DFT results

A (11-20)-oriented surface of ScBC in No. 194 (film thickness 4.4 Å) was studied in r²SCAN, where its γ_surf equals 2.18 J/m².
Within PBEsol+U, a (100)-oriented surface of Zn3S2Se in No. 44 (film thickness 7.6 Å) (remark: doubtful: it includes the strain energy of another functional's geometry) is found to have a γ_surf of 0.50 J/m².
A (10-10)-oriented surface of hexagonal cadmium monosulfide (film thickness 10.7 Å) was studied in r²SCAN+D4, where its γ_surf equals 0.51 J/m².
The (11-20) surface of In2GaAlSb4 in R3m (11.4 Å film) was studied in GGA-PBE, where its γ_surf equals 0.38 J/m².
Within DFT-LDA, a (010)-oriented surface of PdAuSn8 in No. 21 (film thickness 5.8 Å) (remark: doubtful: it includes the strain energy of another functional's geometry) is found to have a γ_surf of 0.52 J/m².
A (101)-oriented surface of CrCo2 in No. 139 (film thickness 9.5 Å) was studied in MEAM (force field), where its γ_surf equals 2.00 J/m².
A (11-20)-oriented surface of Ni2PAs in No. 187 (film thickness 7.0 Å) was studied in r²SCAN (remark: doubtful: it includes the strain energy of another functional's geometry), where its γ_surf equals 1.10 J/m².
Within PW91, a (110)-oriented surface of fluorite-type platinum dialuminide in No. 225 (film thickness 8.4 Å) (remark: doubtful: it includes the strain energy of another functional's geometry) is found to have a γ_surf of 1.30 J/m².